{"formula": "orthorhombic BaCaCuSi3", "sg": "Fmmm", "xc": "r2SCAN meta-GGA", "electrons per atom (filled shells, Ba 5p)": 6.0, "band centre from the Fermi level (filled shells, Ba 5p) [eV]": -13.47, "electrons per atom (filled shells, Cu 3d)": 9.8, "band centre from the Fermi level (filled shells, Cu 3d) [eV]": -3.37, "electrons per atom (filled shells, Si 3p)": 3.5, "band centre from the Fermi level (filled shells, Si 3p) [eV]": -2.92}
{"formula": "orthorhombic ordered Mg0.375Zn0.625", "sg": "Cmmm", "xc": "r2SCAN meta-GGA", "electrons per atom (filled shells, Zn 3d)": 10, "band centre from the Fermi level (filled shells, Zn 3d) [eV]": -7.72}
{"formula": "triclinic C8H14CaCl2N6O4", "sg": "P-1", "xc": "r²SCAN+rVV10", "electrons per atom (filled shells, H 1s)": 0.5, "band centre from the valence band top (filled shells, H 1s) [eV]": -6.78, "electrons per atom (filled shells, Cl 3p)": 5.7, "band centre from the valence band top (filled shells, Cl 3p) [eV]": -1.10}
{"formula": "tetragonal PrCu2Sn2", "sg": "P4/nmm", "xc": "r2SCAN meta-GGA", "electrons per atom (filled shells, Sn 5p)": 3.1, "band centre from the Fermi level (filled shells, Sn 5p) [eV]": -3.02}
{"formula": "pyrite-type PtP2", "sg": "Pa-3", "xc": "r2SCAN meta-GGA", "electrons per atom (filled shells, Pt 5d)": 8.6, "band centre from the valence band top (filled shells, Pt 5d) [eV]": -4.59, "electrons per atom (filled shells, P 3p)": 3.5, "band centre from the valence band top (filled shells, P 3p) [eV]": -4.16}
{"formula": "triclinic KMo2SbO8", "sg": "P-1", "xc": "r2SCAN meta-GGA", "electrons per atom (filled shells, K 3p)": 6.0, "band centre from the valence band top (filled shells, K 3p) [eV]": -11.55, "electrons per atom (filled shells, Mo 4d)": 3.4, "band centre from the valence band top (filled shells, Mo 4d) [eV]": -4.47, "electrons per atom (filled shells, Sb 5s)": 1.6, "band centre from the valence band top (filled shells, Sb 5s) [eV]": -5.76}
{"formula": "orthorhombic Mg3TiAu4", "sg": "Pmmm", "xc": "r2SCAN meta-GGA", "electrons per atom (filled shells, Ti 3d)": 2.9, "band centre from the Fermi level (filled shells, Ti 3d) [eV]": -1.80, "electrons per atom (filled shells, Au 5d)": 9.8, "band centre from the Fermi level (filled shells, Au 5d) [eV]": -5.12}
{"formula": "K2U(BO3)2", "sg": "R-3m", "xc": "r²SCAN+U", "electrons per atom (filled shells, K 3p)": 6.0, "band centre from the valence band top (filled shells, K 3p) [eV]": -14.02, "electrons per atom (filled shells, U 6d)": 1.5, "band centre from the valence band top (filled shells, U 6d) [eV]": -5.46, "electrons per atom (filled shells, U 5f)": 2.7, "band centre from the valence band top (filled shells, U 5f) [eV]": -1.19}
{"formula": "hexagonal Mg5InSn3", "sg": "P63/mcm", "xc": "r2SCAN meta-GGA", "electrons per atom (filled shells, In 5s)": 1.6, "band centre from the Fermi level (filled shells, In 5s) [eV]": -5.02, "electrons per atom (filled shells, In 5p)": 2.3, "band centre from the Fermi level (filled shells, In 5p) [eV]": -3.69, "electrons per atom (filled shells, Sn 5s)": 1.8, "band centre from the Fermi level (filled shells, Sn 5s) [eV]": -7.31}
{"formula": "VNiCuZn", "sg": "P4mm", "xc": "r2SCAN meta-GGA", "electrons per atom (filled shells, V 3d)": 4.0, "band centre from the Fermi level (filled shells, V 3d) [eV]": -1.75, "electrons per atom (filled shells, Ni 3d)": 8.9, "band centre from the Fermi level (filled shells, Ni 3d) [eV]": -2.13, "electrons per atom (filled shells, Cu 3d)": 9.7, "band centre from the Fermi level (filled shells, Cu 3d) [eV]": -3.44}
{"formula": "Y2ZnGe3", "sg": "Pnma", "xc": "r2SCAN meta-GGA", "electrons per atom (filled shells, Y 4d)": 2.2, "band centre from the Fermi level (filled shells, Y 4d) [eV]": -2.82, "electrons per atom (filled shells, Zn 3d)": 9.9, "band centre from the Fermi level (filled shells, Zn 3d) [eV]": -7.78, "electrons per atom (filled shells, Ge 4s)": 1.4, "band centre from the Fermi level (filled shells, Ge 4s) [eV]": -8.94}
{"formula": "monoclinic C3H5ClN4O4", "sg": "P21/c", "xc": "r²SCAN+rVV10", "electrons per atom (filled shells, C 2p)": 2.3, "band centre from the valence band top (filled shells, C 2p) [eV]": -5.29, "electrons per atom (filled shells, H 1s)": 0.6, "band centre from the valence band top (filled shells, H 1s) [eV]": -5.58, "electrons per atom (filled shells, O 2p)": 4.3, "band centre from the valence band top (filled shells, O 2p) [eV]": -4.32}